DFT results

formula & space group & method & remark & net moment [μB/atom] \\
\hline
C₂F₂Tb₂Th & R3̄m, no. 166 & r2SCAN & 4f moments left out & 0.00 \\